{"compound": "c-silicon", "system": "Pd on a lattice site, q = 0", "method": "DFT-r2SCAN", "remark": "such values missed their lab check; the ground state's spin is unsure; one k-point can split like atoms by about 0.3 eV; the frozen core may make Si's shifts 10 to 20% too large", "Si 2p binding energy shift from the defect-free crystal in the initial-state approximation, for one atom 3.7 Å from the defect centre (lower value of 2 site types at this distance) [eV]": -0.10, "initial-state ΔE_B(Si 2p) w.r.t. perfect crystal (one atom at r = 3.7 Å from defect center, higher-valued of 2 site types at this r) [eV]": 0.02, "initial-state Si 2p core-level binding-energy shift relative to the perfect crystal, averaged over 2 atoms 3.8 Å from the defect center [eV]": 0.07, "ΔE_B(Si 2p) w.r.t. perfect bulk (initial-state approx., 1 atom, 3.9 Å from defect center) [eV]": 0.06, "ΔE_B(Si 2p) relative to the perfect crystal (initial state, mean of 2 atoms 4.0 Å from the defect centre, 3rd highest value among 3 kinds of site there) [eV]": -0.22, "silicon 2p initial-state chemical shift in binding energy, referenced to the perfect lattice, for the atom with the 2nd highest value among 3 distinct kinds lying 4.0 Å from the centre of the defect [eV]": -0.08}
{"compound": "alpha-quartz silica", "space_group": "P3₂21, No. 154", "system": "pair made of a Si vacancy defect and substitutional As on the Si site, q = -3", "method": "DFT-r2SCAN", "remark": "such values missed their lab check; an unsure alignment; the frozen core may make Si's shifts 10 to 20% too large", "ΔE_B(Si 2p) w.r.t. perfect bulk (initial-state approx., 1 atom, 1.7 Å from defect center) [eV]": -2.15, "ΔE_B(Si 2p) w.r.t. perfect bulk (initial-state approx., 1 atom, 1.8 Å from defect center) [eV]": -2.75, "ΔE_B(Si 2p) w.r.t. perfect bulk (initial-state approx., 1 atom, 3.5 Å from defect center) [eV]": -3.74, "ΔE_B(Si 2p) w.r.t. perfect bulk (initial-state approx., 1 atom, 4.1 Å from defect center) [eV]": -2.14, "ΔE_B(Si 2p) w.r.t. perfect bulk (initial-state approx., 1 atom, 5.9 Å from defect center) [eV]": -3.56}